Simulation summary

At the DFT-PBEsol level, P substituting for Se in Pb2SeTe in P-1 (1 in 8) (remark: doubtful) shows a substitution energy E_sub of 1.7 eV.
At the revTPSS level, silicon at the aluminum position (Si_{Al}) in CsCl-type RuAl (substitution level 1/16) (remark: doubtful: it includes the strain energy of another functional's geometry) shows a substitution energy E_sub of -0.7 eV.
At the PET-OMat-S (machine-learned potential) level, manganese at the tungsten position (Mn_{W}) in WNb2 in P-3m1 (+1% biaxial strain in the (0001) plane (cubic {111}), 1 in 9 substituted) shows a substitution energy E_sub of 0.3 eV.
At the LAK level, barium at the lanthanum position (Ba_{La}) in LaVGe3 in P63/mmc (substitution level 1/6) (remark: doubtful: it includes the strain energy of another functional's geometry) shows a substitution energy E_sub of 1.3 eV.
According to DFT-PBE, arsenic at the sulfur position (As_{S}) in a sheet of GeS (substitution level 1/16) has a substitution energy E_sub of 1.6 eV.
At the MACE-MPA-0 (machine-learned potential) level, zinc at the aluminum position (Zn_{Al}) (site 3 of 3) in ZrAl3 in C2/m (substitution level 1/24) shows a substitution energy E_sub of 0.2 eV.
According to PET-OMat-S+D3(BJ) (machine-learned potential), chromium at the molybdenum position (Cr_{Mo}) in WMoSe4 in P-6m2 (substitution level 1/4) has a substitution energy E_sub of 0.6 eV.
According to DFT-PBEsol, platinum at the gold position (Pt_{Au}) in AuGaAl in R-3m (substitution level 1/8) (remark: doubtful) has a substitution energy E_sub of -1.1 eV.
At the r2SCAN+SOC level, antimony at the niobium position (Sb_{Nb}) in TaNbC2 in P-6m2 (substitution level 1/8) (remark: doubtful: it includes the strain energy of another functional's geometry) shows a substitution energy E_sub of 5.8 eV.
According to DFT-PBE, zinc at the gallium position (Zn_{Ga}) in Ti2Ga in P63/mmc (substitution level 1/12) has a substitution energy E_sub of 0.9 eV.
At the PBE+D3 level, Se substituting for I (2-fold site) in a sheet of TeI (1 in 16) (remark: doubtful: it includes the strain energy of another functional's geometry) shows a substitution energy E_sub of 1.2 eV.
According to DFT-r2SCAN, lithium at the magnesium position (Li_{Mg}) (7-fold site) in trigonal Mg3Sb2 (substitution level 1/27) has a substitution energy E_sub of 0.2 eV.
At the DFT-PBE level, cadmium at the gallium position (Cd_{Ga}) in ScIn2GaO6 in R3 (substitution level 1/4) shows a substitution energy E_sub of 3.6 eV.
According to DFT (LDA), bismuth at the tin position (Bi_{Sn}) in SnSiO4 in Cmmm (biaxial ε∥ = +2% on (001) ≡ {001}_tet, doping level 1/4) (remark: doubtful: it includes the strain energy of another functional's geometry) has a substitution energy E_sub of 3.4 eV.
At the DFT-PBEsol level, Hf substituting for Y (site 1 of 2) in Y2Sc2AlN5 in R3m (1 in 6) (remark: doubtful) shows a substitution energy E_sub of -1.2 eV.
According to AM05, antimony at the manganese position (Sb_{Mn}) (site 2 of 2) in Ca2Mn3O8 in C2/m (substitution level 1/6) (remark: doubtful: it includes the strain energy of another functional's geometry) has a substitution energy E_sub of 1.9 eV.
According to MACE-MPA-0 (machine-learned potential), tin at the bismuth position (Sn_{Bi}) in CaCdBiF in P4/nmm (substitution level 1/8) has a substitution energy E_sub of 0.1 eV.
According to DFT-PBEsol, silicon at the germanium position (Si_{Ge}) in A15 V3Ge in Pm-3n (substitution level 1/8) has a substitution energy E_sub of -0.5 eV.
According to DFT-PBEsol, nitrogen at the carbon position (N_{C}) (site 5 of 6) in TaSiC2 in P3m1 (substitution level 1/18) has a substitution energy E_sub of -2.0 eV.
At the AM05 level, phosphorus at the carbon position (P_{C}) in Si3C in R-3m (substitution level 1/8) (remark: doubtful: it includes the strain energy of another functional's geometry) shows a substitution energy E_sub of -0.7 eV.
At the PET-OMat-S (machine-learned potential) level, zirconium at the chromium position (Zr_{Cr}) in fluorite-type CrH2 (substitution level 1/8) (remark: not the ground state) shows a substitution energy E_sub of -1.6 eV.
According to DFT-PBE, chromium at the vanadium position (Cr_{V}) in ScVSi2S2 in P4mm (substitution level 1/4) has a substitution energy E_sub of 1.1 eV.
According to MACE-MPA-0+D3(BJ) (machine-learned potential), Cd substituting for In (4-fold site) in In2GaAlO6 in Cm (1 in 6) has a substitution energy E_sub of 1.8 eV.
At the DFT-PBEsol level, Ge substituting for Al in ThAl2 in Fd-3m (1 in 16) shows a substitution energy E_sub of -0.2 eV.